{"formula": "amorphous Ga-Zn oxide (Ga:Zn = 5:1)", "case": "Ga atom (bonded to 4 O; 2.94 Å from the defect) at an O vacancy with one H 2.4 Å away (charge -1; as H on metal; the missing O was bonded to 2 Ga and 1 Zn; the metals nearest to the vacant site are Ga at 1.5 Å, Zn at 1.7 Å, Ga at 2.1 Å, Ga at 2.6 Å and Ga at 2.9 Å)", "xc": "HSE06 on r²SCAN geometries", "remark": "such values missed their lab check; a learned potential made the glass; metals trap two of the electrons", "quadrupole coupling C_Q of ⁷¹Ga [MHz]": -21.6}
{"formula": "a-InZnO (In:Zn = 2:1)", "case": "In atom (bonded to 5 O; 2.99 Å from the defect) at interstitial H (charge +1; as a hydroxyl; nearest metals Zn at 2.3 Å, In at 2.6 Å, In at 2.7 Å, In at 2.8 Å and In at 3.0 Å)", "xc": "DFT-r2SCAN", "remark": "not checked against measurements; a learned potential made the glass; without the cell's charged background, about 0.2 eV higher per unit of positive charge; with the core hole its sign may differ", "initial-state In 1s binding-energy shift (relative to its element's mean in the defect-free film) [eV]": -0.12, "initial-state In 1s binding-energy shift (relative to the same atom without the defect) [eV]": 0.14}
{"formula": "reaction MoCp2Cl2* + H* → MoCp2Cl* + HCl* on Mo(110) precovered with 11.4 H per nm²", "case": "1.75 nm² cell", "xc": "rev-vdW-DF2", "remark": "this method missed its lab check on clean surfaces' barriers; a lower path, on which other bonds change too, may exist; the clean surface was searched harder than the layer; only an estimate, as no saddle converged; it binds differently on the clean surface; the clean surface's cell may differ in width; the clean surface's value is doubtful", "energy of the transition state less that on the clean surface, both relative to the gas [eV]": 0.80}
{"formula": "clean Ru(0001)", "case": "C atom (bonded to H and 2 C, and to 2 Ru of the surface) of intact adsorbed (benzene)(1,3-cyclohexadiene)ruthenium, coverage 0.99 per nm²", "xc": "r²SCAN+rVV10", "remark": "partly dissociated, with a bond stretched by over 18%", "shortest bond length C-C [Å]": 1.45, "longest bond length C-C [Å]": 1.46}
{"formula": "clean W(110)", "case": "reaction NMe2* → NMe* + CH3* (ligand's decomposition on a metal; following HNMe2 → NMe2* + H), 1.13 nm² cell", "xc": "RPBE//r²SCAN+rVV10", "remark": "not checked against measurements", "activation barrier [eV]": 1.35, "reverse barrier [eV]": 2.61}
{"formula": "MoP", "sg": "P-6m2", "case": "added W atom, having taken the site of one Mo, which it pushed off", "xc": "DFT-r2SCAN", "Bader charge of W [e]": 0.92, "magnetic moment of W [μB]": 0, "relaxation volume [Å³]": 25.5, "shortest W-P distance [Å]": 2.42, "shortest W-Mo distance [Å]": 2.87}
{"formula": "zircon-type hafnium orthosilicate", "case": "N(O), net spin 2 μB at charge +3 and 1 μB at charge +2, in a metastable form at charge +2", "xc": "DFT-HSE06", "remark": "one charge is never the lowest (negative U); the same atoms are lower as another defect; the spin is unsure; such energies were too low in their lab check", "vertical emission energy if radiative (electron capture at charge +3) [eV]": 3.66, "vertical photoionization energy (hole release from charge +3) [eV]": 3.58}
{"formula": "MgO", "sg": "Fm-3m", "case": "Li on Mg's site next to Ti on Mg's site, charge 0, spin 1/2, about Cs symmetry, nucleus: Ti with 6 O at 1.97 to 2.13 Å, part of the defect and with the most spin", "xc": "DD-PBE0 on HSE06 geometries", "remark": "transition-metal guests' couplings missed their lab check; the orbital term is left out, and may be large", "axial ⁴⁷Ti hyperfine coupling b (A∥ = a + 2b) [MHz]": 18.0}
{"formula": "reaction RhCl(CO)2* + Si* → Rh(CO)2* + SiCl* on Si-terminated MnP-type RhSi(011) (axes b < a < c) precovered with 12.6 Si per nm²", "case": "1.58 nm² cell", "xc": "harmonic transition-state theory on RPBE//rev-vdW-DF2", "remark": "the surface itself rearranges; an adsorbed state may be short-lived; it may split as it lands; the search may have missed a lower arrangement of the layer; may be too fast, as any rise to the separated fragments isn't counted", "log10 of the forward rate constant in s⁻¹ (200 °C, per site at unit coverages)": 7.8, "log10 of the forward rate constant in s⁻¹ (300 °C, per site at unit coverages)": 8.7, "log10 of the forward rate constant in s⁻¹ (400 °C, per site at unit coverages)": 9.3}
{"formula": "a-GaZnO (Ga:Zn = 1:5)", "case": "Ga atom (with a share of the trapped electrons; neighbours O at 1.91, 1.93 and 2.00 Å; nearest metal Zn at 2.60 Å; 1.48 Å from the defect) at an O vacancy (charge 0; the missing O was bonded to 1 Ga and 2 Zn; nearest metals Ga at 1.5 Å, Zn at 1.5 Å, Zn at 2.2 Å, Zn at 3.2 Å and Zn at 3.6 Å)", "xc": "HSE06 ΔSCF on r²SCAN geometries", "remark": "not checked against measurements; a learned potential made the glass", "core-level Ga 2p binding-energy shift (relative to its element's mean in the defect-free film) [eV]": -0.50}
{"formula": "amorphous phase of In-Ga-Zn-O with 10:1:1 cation stoichiometry", "case": "O atom (neighbours In at 2.05 Å (which has 6 O), In at 2.10 Å (5 O), In at 2.10 Å (5 O); 2.07 Å from the defect) at an O vacancy (charge +2; the missing O was bonded to 3 In; nearest metals In at 1.8 Å, In at 2.4 Å, In at 2.5 Å, In at 3.2 Å and In at 3.3 Å)", "xc": "LAK ΔSCF on r²SCAN geometries", "remark": "not checked against measurements; a learned potential made the glass; without the cell's charged background, about 0.2 eV higher per unit of positive charge", "core-level O 1s binding-energy shift (relative to its element's mean in the defect-free film) [eV]": 0.46}
{"formula": "α-cristobalite SiO2(101) with 4.9 single silanols per nm²", "case": "band of the Si-O stretch of OH bonded to Si (mixed with the motion of the slab's own bonds; the lower in wavenumber of 2 such; one mode per cell) at the reacting site after the step O-Hf(C5H5)(NMe2)2* → O-HfH(C5H5)(NMe2)* + MeN=CH2 (earlier: HfCp(NMe2)3 binds at O-H and loses NMe2 as HNMe2), 1.6 nm² cell", "xc": "rev-vdW-DF2", "remark": "the product may have lower forms", "mean length of the stretching bonds [Å]": 1.642}
{"formula": "gas-phase protolysis Ti(CH3)2Cp2 + HCl → Ti(CH3)Cp2Cl + CH4", "xc": "r²SCAN-D4//ωB97X-D3(BJ)", "remark": "the same calculation in ωB97M-V missed its lab check on transition metals' reaction enthalpies", "reaction enthalpy at 298 K [kJ/mol]": -194.4}
{"formula": "reaction Hf(N(CH3)2)4(NH3)* → Hf(N(CH3)2)3(NH3)* + N(CH3)2* on Hf/N-terminated HfN(100)", "xc": "optB88-vdW//rev-vdW-DF2", "remark": "this method puts whole depositions too far uphill", "reaction energy (each species adsorbed separately) [eV]": -0.43}
{"formula": "wurtzite aluminum nitride", "sg": "P63mc, hexagonal", "case": "Pt(Al), charge -2, spin 1/2, about C1 symmetry, nucleus: N with 4 Al at 1.88 to 1.91 Å, 3.21 Å from the atom with the most spin", "xc": "PBEsol on HSE06 geometries", "isotropic ¹⁴N hyperfine coupling a [MHz]": 6.86, "axial ¹⁴N hyperfine coupling b (A∥ = a + 2b) [MHz]": 1.08, "net spin on the atom (in its Voronoi cell) [electrons]": 0.024}
{"formula": "gaseous BMe2(dmae)", "case": "name: (2-dimethylaminoethoxy)dimethylborane", "xc": "ωB97M-V without VV10//ωB97X-D3(BJ)", "dipole moment [D]": 4.93}
{"formula": "reaction ScCp2Cl* → ScCp2* + Cl* on Al/Sc-terminated Al3Sc(111) precovered with 3.4 CH3CH(CH2)CH3 per nm²", "case": "2.03 nm² cell", "xc": "RPBE//rev-vdW-DF2", "remark": "the barrier may be too high, as the path starts above the reactants' lowest state", "energy of the transition state relative to the gas-phase reactant [eV]": 3.42}
{"formula": "bare Co(0001)", "case": "surface Co atom (bonded to 9 Co, and to Ti of the adsorbate; 0.1 Å below the adsorbate-free surface's top heavy atom) beside the adsorbed product of the step TiCl4 → TiCl3* + Cl*, coverage 1.19 per nm²", "xc": "PBEsol ΔSCF on r²SCAN+rVV10 geometries", "remark": "its lab check passed, but had no case like this; the product may have lower forms; about the mean of a spin-split line", "core-level Co 2p3/2 binding-energy shift (relative to the substrate's own line) [eV]": 0.18}
{"formula": "amorphous HfO2 film on a monolayer of WS2", "case": "Hf atom (bonded to 5 O at 1.93 to 2.12 Å; 2.5 Å from the defect's centre; 2.0 Å into the amorphous HfO2 from the interface) at an O vacancy (charge +2; 2.1 Å into the amorphous HfO2 from the interface) in a stack", "xc": "r²SCAN ΔSCF on HSE06+D3(BJ) geometries", "remark": "atoms' shifts narrowly missed their lab check; one small model of the interface; includes a wider rearrangement of the stack; the frozen core made Hf's shifts 21% too large in test molecules", "core-level Hf 4f binding-energy shift (relative to the mean line inside the amorphous HfO2 without the defect) [eV]": 0.23}
{"formula": "Al3Ni2", "sg": "P-3m1, trigonal", "case": "F trapped at a vacancy of Al, the lowest of the inequivalent Al sites, F next to 2 Al, one Ni atom moved from its own site to a site of Al, including the vacancy's formation, F taken from F2 gas, removed Al referred to the pure element", "xc": "RPBE on rescaled r²SCAN geometries", "remark": "not checked against measurements", "solution energy (without zero-point energy) [eV]": -0.04, "solution energy (with zero-point energy from r2SCAN) [eV]": -0.02}
{"formula": "a-GaZnO (Ga:Zn = 1:2)", "case": "O atom (bonded to 2 Ga and 2 Zn; 3.49 Å from the defect) at an O vacancy (charge +2; the missing O was bonded to 4 Zn; nearest metals Zn at 1.9 Å, Zn at 2.1 Å, Zn at 2.4 Å, Zn at 3.0 Å and Zn at 3.3 Å)", "xc": "DFT-r2SCAN", "remark": "such values missed their lab check; a learned potential made the glass", "quadrupole coupling C_Q of ¹⁷O [MHz]": -3.52, "field-gradient asymmetry η": 0.24}
{"formula": "a-InGaO (In:Ga = 1:2)", "case": "O atom (bonded to 2 In and 2 Ga; 3.52 Å from the defect) at an O vacancy holding two H (charge +2; as one H on metal and a hydroxyl; the missing O was bonded to 1 In and 2 Ga; nearest metals Ga at 1.9 Å, In at 2.2 Å, Ga at 2.5 Å, Ga at 2.8 Å and Ga at 3.6 Å)", "xc": "HSE06 on r²SCAN geometries", "remark": "such values missed their lab check; a learned potential made the glass", "quadrupole coupling C_Q of ¹⁷O [MHz]": 1.65}
{"formula": "(001)-oriented tetragonal P4mm PbTiO3 sandwiched between SrO-terminated SrRuO3(001) (bottom) and Ag(001) (top), with the electrodes shorted", "case": "17 cation planes thick, ending in TiO2, cubic perovskite SrRuO3 and fcc Ag strained to fit the film, abrupt single-domain model, polarized away from the top interface, planes counted from the interface that the polarization points away from", "xc": "r²SCAN+rVV10", "remark": "not checked against measurements; the top electrode is strained by up to 5.0%", "mean cation Bader charge in cation plane 13 [e]": 2.31, "mean cation Bader charge in cation plane 14 [e]": 1.43, "mean cation Bader charge in cation plane 15 [e]": 2.30, "mean cation Bader charge in cation plane 16 [e]": 1.43, "mean cation Bader charge in cation plane 17 [e]": 2.27}
{"formula": "gas-phase VOCl3 + SiCl3 abstraction product complex before separation into VOCl2 and SiCl4", "case": "doublet", "xc": "ωB97X-D3(BJ)", "V-Cl distance (bond that the reaction breaks) [Å]": 3.72, "V-Cl Mayer bond order (bond that the reaction breaks)": 0.00, "Si-Cl distance (bond that the reaction forms) [Å]": 1.99, "Si-Cl Mayer bond order (bond that the reaction forms)": 1.33}